PBEsol + transition-state theory with r2SCAN vibrations run on orthorhombic yttrium silicide YSi (space group Cmcm), point defect Si_{i} (remark: the same calculation in r2SCAN missed its lab check on diffusion in compounds; a lower path may exist) finished: log10 of the defect's own diffusion coefficient in cm²/s at 300 °C (along a) = -13.3